Al<sub>4</sub>P<sub>2</sub>AsSb (No. 82) by SOGGA (remark: doubtful) → m<sub>e</sub>* 0.25 mₑ
GeSi<sub>3</sub> (No. 148) by DFT (r2SCAN) → volume per atom 19 Å³/atom